Simulation summary

1. Na2Ga2O2SSe (space group Pm), +2% biaxial strain in the (001) plane, other dimensions held: r2SCAN computed E_g (direct) 2.924 eV
2. rhombohedral ordered Ga0.75Al0.25P (space group R3m), uniaxial [0001] strain of -2.4%: r2SCAN V/N 20.0 A^3/atom
3. tetragonal Ta2Nb2Ru (space group I4/mmm): PET-OMat-S (machine-learned potential) V/N 17.3 A^3/atom
4. trigonal BaSi2 (space group P-3m1), -1.6% uniaxial strain along [11-20]: r2SCAN mean transverse normal strain 0.439 %
5. trigonal KLaSe2 (space group P-3m1): HSE06 computed E_g (direct) 3.494 eV
6. tetragonal LiCaAs (space group P4/nmm): r2SCAN average electron effective mass 0.23 m0
7. Cs2Na2HgAs2 (space group R-3m): HSE06 computed bandgap 1.25 eV
8. trigonal YLaAl2Si2 (space group P-3m1): LAK E_f -0.65 eV atom⁻¹
9. In4Au4BiSb3 (space group P-43m): r2SCAN mass density 9.866 g/cm³, mean distance to the closest neighbouring atom 2.900 angstrom, cell parameter a 6.743 angstrom, ⟨d⟩ from the Au site to its 8 NNs 2.920 angstrom
10. cubic Ni4Mg3In5 (space group P-43m): PET-OMat-S (machine-learned potential) bulk modulus B 66 GPa
11. monoclinic AgVF6 (space group C2/m), uniaxial [010] strain of +2%: PBEsol cell parameter a 9.453 angstrom, b-axis lattice constant 5.972 angstrom, cell parameter along the c axis 5.442 angstrom, mass density 3.567 g/cm³, mean distance to the closest neighbouring atom 1.863 angstrom, minimum first-shell coordination distance d_min of F 1.790 angstrom
12. trigonal InAl3SbAs3 (space group P3m1): HISS+SOC computed bandgap 1.22 eV